Simulation summary

According to HSE06 on r2SCAN geometries, the 24 In atoms in a-In-Zn-O (cation ratio In:Zn = 1:2) (defect-free, quenched sample 6) (remark: such values missed their lab check, which had only other elements; a learned potential made the glass) has a ¹¹⁵In C_Q magnitude averaged over all sites of 214 MHz, a magnitude of the ¹¹⁵In quadrupole coupling constant C_Q averaged over the 15 atoms with 5 O nearest neighbors of 226 MHz and a magnitude of the ¹¹⁵In quadrupole coupling constant C_Q averaged over the 9 atoms with 6 O nearest neighbors of 193 MHz.

According to HSE06 ΔSCF on r2SCAN+rVV10 geometries, an O atom (in HO2; bonded to H and O; donating an H bond to O) of reacted O2 (turned into HO2 (with H from the slab, on C)) on OCH₃-functionalized α-cristobalite SiO₂(101) (4.9 groups/nm²) (coverage 0.61 per nm²) (remark: its lab check passed, but had no case like this; other products may be lower; less sure, as electrons probably drifted into a level that the hole pulls down) has a binding energy E_b of the oxygen 1s level with respect to the vacuum level of the surface without adsorbates (calibrated to one measured line) of 538.30 eV and a XPS chemical shift of O 1s from the substrate component of 1.50 eV.